DFT results

Compound	Case	Theory	Remark	O 1s binding energy shift without final-state effects, relative to the O average in the defect-free film [eV]	Initial-state O 1s core-level binding energy shift relative to the same atom in the defect-free structure [eV]
amorphous Ga-Zn oxide (Ga:Zn = 2:1)	O atom (bonded to 2 Ga and 2 Zn; 3.24 Å from the defect) at interstitial H (charge +1; as a hydroxyl; nearest metals Zn at 2.3 Å, Ga at 2.4 Å, Zn at 2.8 Å, Ga at 3.0 Å and Ga at 3.1 Å)	r2SCAN	not checked against measurements; a learned potential made the glass; without the cell's charged background, about 0.2 eV higher per unit of positive charge; with the core hole its sign may differ	0.47	0.15
amorphous In-Ga oxide (In:Ga = 2:1)	O atom (bonded to 2 In and 1 Ga; to 3 In and 1 Ga without the defect; 3.53 Å from the defect) at interstitial H (charge -1; as a hydroxyl; nearest metals Ga at 2.5 Å, In at 2.6 Å, In at 2.7 Å, Ga at 2.8 Å and In at 3.5 Å)	r2SCAN	not checked against measurements; a learned potential made the glass; it may ionize in a larger cell; metals trap two of the electrons, and in HSE06 such forms are almost never as stable as charge +1; without the cell's charged background, about 0.2 eV higher per unit of positive charge; with the core hole its sign may differ	0.23	-0.28
Ga₂O₃ with an amorphous structure	O atom (bonded to 4 Ga; 3.90 Å from the defect) at an O vacancy (charge +2; the missing O was bonded to 4 Ga; nearest metals Ga at 2.1 Å, Ga at 2.2 Å, Ga at 2.3 Å, Ga at 2.5 Å and Ga at 3.4 Å)	r2SCAN	not checked against measurements; a learned potential made the glass; without the cell's charged background, about 0.2 eV higher per unit of positive charge; with the core hole its sign may differ	0.40	0.29
amorphous indium-gallium oxide (1:5 In:Ga)	O atom (bonded to 3 Ga; 2.73 Å from the defect) at an O vacancy (charge +2; the missing O was bonded to 3 Ga; nearest metals Ga at 1.8 Å, Ga at 2.3 Å, Ga at 2.4 Å, Ga at 2.5 Å and In at 3.5 Å)	r2SCAN	not checked against measurements; a learned potential made the glass; without the cell's charged background, about 0.2 eV higher per unit of positive charge; with the core hole its sign may differ	0.58	0.34
amorphous Ga-Zn oxide (Ga:Zn = 5:1)	O atom (bonded to 2 Ga and 1 Zn; 3.47 Å from the defect) at an O vacancy (charge 0; the missing O was bonded to 3 Ga; nearest metals Ga at 1.6 Å, Ga at 1.7 Å, Ga at 2.3 Å, Ga at 3.2 Å and Ga at 3.3 Å)	r2SCAN	not checked against measurements; a learned potential made the glass; includes a lasting rearrangement of the glass; with the core hole its sign may differ	-0.40	-0.08